{"formula": "HfAl₂O₅ in non-crystalline form", "case": "reaction Al-O + H2 → Al-H + H-O of one molecule with one Al-O bond, at one 1.73 Å Al–O bond chosen for a low-energy product, with the attacked Al bonded to 4 O and the leaving O bonded to 3 Al at 116° and 125° to the bond, in the product", "xc": "r²SCAN+rVV10", "remark": "a learned potential made the glass; other bonds change too; the attacked bond doesn't fully break", "Al–O distance for the scissile bond (attacked to departing atom) [angstrom]": 1.82, "distance of the molecule's attacking hydrogen atom from the attacked aluminum atom [angstrom]": 1.70, "H···H distance (attacking atom of the molecule to transferred atom) [angstrom]": 2.47, "O(leaving)–H(transferred) distance [angstrom]": 0.98}
{"formula": "LaAlO₃ in non-crystalline form", "case": "reaction Al-O + CH3OH → Al-OCH3 + H-O of one molecule with one Al-O bond, at one 1.78 Å bond picked for a low transition state and for a low product, with the attacked Al bonded to 4 O, and the leaving O to 3 Al and 1 La at angles of 91°, 92° and 175° to the bond, with the molecule beside it, before it reacts", "xc": "r²SCAN+rVV10", "remark": "a learned potential made the glass", "Al–O distance for the scissile bond (attacked to departing atom) [angstrom]": 1.86, "distance of the molecule's oxygen atom from the attacked aluminum atom [angstrom]": 2.02, "distance between the attacking molecule's oxygen and the transferring hydrogen [angstrom]": 0.99, "O(leaving)–H(transferred) distance [angstrom]": 2.47}